Computed values

With HSE06, we obtain for BaReO₃N (P2₁/c) a net magnetization of 0.00 μB per atom.